Computed values

## HfPN3 (C2/c, #15), free holes
HSE06 + spin-orbit coupling results
(S²σ/τ)_max at T = 300 K: 6.7 ×10¹⁰ W/(m K² s)
(S²σ/τ)_max at T = 600 K: 17 ×10¹⁰ W/(m K² s)
(S²σ/τ)_max at T = 900 K: 27 ×10¹⁰ W/(m K² s)

## SnBSe3 (P1, #1), at T = 600 K
r2SCAN+rVV10 results
lattice thermal conductivity: 0.62 W/m-K
κ_L (isotopically pure): 0.63 W/m-K
lattice thermal conductivity including grain-boundary scattering (100 nm grains): 0.52 W/m-K
thermal diffusivity of the lattice: 0.38 mm²/s
heat capacity at constant volume (C_v): 1.62 MJ/(m³ K)
heat-capacity-weighted anharmonic phonon linewidth as a percentage of frequency: 6.3